First-principles data

Within ωB97M-V//ωB97X-D3(BJ), gaseous GaH3(NHMe2) (name: (dimethylamine)trihydridogallium) (remark: the ion is at best metastable) is found to have a gallium 4p content of the orbital containing the added electron in the fragmented negative ion of 80 %, a gallium 4s content of the orbital containing the added electron in the fragmented negative ion of 10 %, a hydrogen 1s content of the orbital containing the added electron in the fragmented negative ion of 8 % and an rms radius of the added electron's orbital after fragmentation of the anion of 2.1 Å.